* Ba2La2S5 (space group Ima2, No. 46): BLYP (remark: doubtful: it includes the strain energy of another functional's geometry) formation enthalpy -2.29 eV per atom
* Ba3SrGe2O8 (space group Amm2, No. 38): HSE06 hybrid DFT formation enthalpy -2.45 eV per atom
* ScS2 (space group C2/m, No. 12): DFT (PBEsol) formation enthalpy -1.63 eV per atom
* MgCrFe2B4 (space group Pmmm): RPA@PBEsol (remark: doubtful: it includes the strain energy of another functional's geometry) formation enthalpy -0.27 eV per atom
* LuPt2Al2 (space group P4/nmm): DFT (PBEsol) formation enthalpy -1.06 eV per atom
* ScGaGe (space group Cmcm, No. 63): HSE06 hybrid DFT formation enthalpy -0.58 eV per atom
* Ca4TiSiO8 (space group Cmmm): SevenNet-0 (machine-learned potential) formation enthalpy -3.03 eV per atom
* HfTi2Pt (space group Ama2, No. 40): DFT (PBEsol) formation enthalpy -0.62 eV per atom
* TiNbSe2Te2 (space group P3m1): HSE06 hybrid DFT (remark: doubtful: it includes the strain energy of another functional's geometry) formation enthalpy -0.88 eV per atom
* Co4PdNi (space group P-6m2, No. 187): DFT (PBEsol) formation enthalpy 0.06 eV per atom
* Pb2MgSnS4 (space group Pmm2, No. 25): DFT-LDA formation enthalpy -0.78 eV per atom
* RbVN2 (space group Fd-3m, No. 227): DFT-LDA formation enthalpy -1.00 eV per atom
* CdAl4Se7 (space group C2/c, No. 15): rMS-RPBEl (remark: doubtful: it includes the strain energy of another functional's geometry) formation enthalpy -0.73 eV per atom
* Fr3NaBrCl3 (space group Amm2, No. 38): PET-MAD-S 1.6 (machine-learned potential) formation enthalpy -2.01 eV per atom
* Ta2GaC (space group R-3m): RPA@r2SCAN formation enthalpy -0.50 eV per atom
* LaCu5 (space group F-43m): DFT (PBEsol) formation enthalpy -0.09 eV per atom [expt.: LaCu5 (P6/mmm): formation enthalpy = -75.7 kJ/mol (298 K)]